When the reaction OH* + EtOH → OEt* + H2O (surface group's replacement) on α-cristobalite SiO₂(101) with a single-silanol surface concentration of 4.9 × 10¹⁴ cm⁻² (in-plane supercell area of 1.63 nm²) is calculated with transition-state theory on HSE06-D3(BJ)//r²SCAN+rVV10 with a ωB97M-V cluster correction (remark: not checked against measurements), the log10(kf/s⁻¹) at 300 °C starting from the adsorbed pre-reaction complex is -0.5 and the log10(kf/s⁻¹) at 400 °C starting from the adsorbed pre-reaction complex is 1.4.